Calculated properties

[r2SCAN meta-GGA] Co12ErB6 (R-3m, rhombohedral) (remark: 4f moments left out): d ln M/d ln V = 1.73, bulk modulus = 222 GPa
[r2SCAN meta-GGA] LaMnAlGe2 (I-4m2): d ln M/d ln V = 0.55, bulk modulus = 77.8 GPa